{"formula": "Zn2In2S5", "sg": "R3m", "case": "geometry optimized at the r²SCAN+rVV10 level", "experiment": "band gap = 2.65 eV (IIIa, 77 K, direct, E perpendicular to c, reflection)", "xc": "B3LYP", "calculated minimum direct energy gap [eV]": 1.11}
{"formula": "spinel ZnGa2O4", "sg": "Fd-3m", "case": "at the r2SCAN geometry", "xc": "r²SCANh", "calculated minimum direct energy gap [eV]": 4.34}
{"formula": "monoclinic WO3", "sg": "P21/c", "case": "at the r2SCAN geometry", "experiment": "smallest direct gap = 3.5 eV (direct optical gap, photoelectrochemical)", "xc": "evGW0", "calculated minimum direct energy gap [eV]": 3.31}
{"formula": "Na3Li(SO4)2·6H2O", "sg": "R3c", "xc": "r²SCANh", "calculated minimum direct energy gap [eV]": 6.86}
{"formula": "TlSe-type TlInSe2", "experiment": "smallest direct gap = 1.36 eV (TlSe type, single crystal, forbidden direct transition, extrapolated to zero pressure, optical absorption)", "xc": "r²SCAN+D3", "calculated minimum direct energy gap [eV]": 0.97}
{"formula": "half-Heusler ZrCoSb", "xc": "B3LYP", "calculated minimum direct energy gap [eV]": 2.88}
{"formula": "trigonal Li2ZrF6", "xc": "GGA-PBE", "calculated minimum direct energy gap [eV]": 6.84}
{"formula": "CsYZnSe3", "sg": "Cmcm", "case": "geometry optimized at the r²SCAN+rVV10 level", "experiment": "band gap = 2.29 eV (orthorhombic, single crystal, (001) face)", "xc": "an optimally tuned hybrid with spin-orbit coupling", "calculated minimum direct energy gap [eV]": 3.80}
{"formula": "Cs2Ag2TiS4", "sg": "P42/mcm", "case": "geometry optimized at the r²SCAN+rVV10 level", "xc": "HSE", "calculated minimum direct energy gap [eV]": 2.88}
{"formula": "Tl3AsS4", "sg": "Pnma", "case": "geometry optimized at the r²SCAN+rVV10 level", "experiment": "band gap = 1.8 eV", "xc": "HSE", "calculated minimum direct energy gap [eV]": 2.22}
{"formula": "willemite-type Zn2GeO4", "experiment": "band gap = 4.68 eV", "xc": "HSEsol", "calculated minimum direct energy gap [eV]": 4.07}
{"formula": "Ag3VO4", "sg": "C2/c", "xc": "HSE06+D3", "calculated minimum direct energy gap [eV]": 2.51}
{"formula": "rhombohedral LiNbO3", "sg": "R3c", "experiment": "smallest direct gap = 3.8 eV (single crystal, optical absorption)", "xc": "B3LYP", "calculated minimum direct energy gap [eV]": 5.39}
{"formula": "monoclinic As2Te3", "experiment": "band gap = 1.0 eV (monoclinic, 0 K)", "xc": "r²SCAN", "calculated minimum direct energy gap [eV]": 0.67}
{"formula": "KBaB5O9", "sg": "P21/c", "case": "at the r2SCAN geometry", "xc": "LC-ωPBE", "calculated minimum direct energy gap [eV]": 12.43}
{"formula": "SrCrO4", "sg": "P21/c", "case": "on the r2SCAN structure", "xc": "DD-RSH-CAM with spin-orbit coupling", "calculated minimum direct energy gap [eV]": 6.25}